According to MACE-MPA-0 (machine-learned potential), NbNiAl2 [#225] has a longitudinal wave speed cL in a polycrystal of 5.704 km/s, a polycrystalline shear wave velocity of 2.501 km/s and a Debye temperature (elastic) of 348.1 K.
According to Stillinger-Weber (force field), ordered HgSe0.25Te0.75 [#215] has a longitudinal wave speed cL in a polycrystal of 2.820 km/s, a polycrystalline shear wave velocity of 1.368 km/s and a Debye temperature (elastic) of 143.8 K.